Computed values

Formula & Symmetry & Functional & Remark & E$_{form}$ [eV per atom] & observed \\
\hline
InGaAl2O6 & R-3 & DFT (PBEsol) & - & -2.31 & - \\
Cs2K2GaI5 & C2 & DFT (r2SCAN) & - & -1.55 & - \\
cubic Li$_3$Bi & - & DFT (r2SCAN) & - & -0.65 & formation enthalpy -55.5 kcal/mol, or -0.602 eV/atom (298 K) \\
Al$_5$Bi$_3$Se$_3$ & Pmm2 & DFT (r2SCAN) & - & -0.40 & - \\
triclinic K2InBiI5Br & P1 & PET-OMat-S (machine-learned potential) & - & -1.05 & - \\
L12 Cu3Al & Pm-3m & vdW-DF3-opt2 & doubtful: it includes the strain energy of another functional's geometry & -0.18 & Cu3Al (phase not stated): formation enthalpy -16.8 kcal/mol (298 K) \\
CuGaSTe & P$\bar{3}$m1 & vdW-DF3-opt2 & - & -0.13 & - \\
Ta4SbAs7 & P1 & PET-MAD-S 1.6 (machine-learned potential) & - & -0.47 & - \\
MoVN$_2$ & P$\bar{6}$ & rev-vdW-DF2 & doubtful: it includes the strain energy of another functional's geometry & -0.97 & - \\
Rb$_2$HfCl$_4$Br$_2$ & I4/mmm & SevenNet-l3i5 (machine-learned potential) & - & -1.93 & - \\
ordered Rb$_{1.5}$K$_{0.5}$Se & P$\bar{4}$m2 & SCAN & - & -1.25 & - \\
LaIr$_2$B$_2$C & I4/mmm & PET-MAD-S 1.6 (machine-learned potential) & - & -0.67 & - \\